At the r2SCAN on r2SCAN+rVV10 geometries level, a free-standing Hf0.5Zr0.5O2 slab (parent phase: polar orthorhombic Pca21, orientation: (101), cation layers: 8) (polar axis c, Hf and Zr in alternate planes, with 2 × (O replaced by 2 F) on each face per 37 Å² cell) (remark: not checked against measurements) shows an energy of the crystal that it was cut from relative to the bulk monoclinic (P21/c) phase of 54.6 meV per cation.

At the PBEsol on r2SCAN+rVV10 geometries level, a free-standing (001) film of 6 cation layers cut from tetragonal (P42/nmc) HfO2 (indexed on a 3.6 × 3.6 × 5.2 Å cell, with 1 × (3 O replaced by 2 N) on each face per 25 Å² cell) (remark: not checked against measurements) shows an energy of the crystal that it was cut from relative to the bulk monoclinic (P21/c) phase of 134.8 meV per cation.

According to r2SCAN on r2SCAN+rVV10 geometries, a free-standing ZrO2 slab (parent phase: polar orthorhombic Pca21, orientation: (001), cation layers: 12) (polar axis c, bare, faces named by its polarization as cut) (remark: not checked against measurements) has an energy of the crystal that it was cut from relative to the bulk monoclinic (P21/c) phase of 50.0 meV per cation.